Calculated properties

CaFe2P2(103) surface [I4/mmm, #139], no spin / r2SCAN+rVV10 / work function: 3.80 eV
Pr3Cu4Si4(121) surface [Immm, #71] / r²SCAN / work function: 3.66 eV
ThCu4Zn2(211) surface [I4/mmm, #139] / r²SCAN / work function: 3.91 eV
Zr3CuO(001) surface [Cmcm, #63] / r²SCAN / work function: 3.05 eV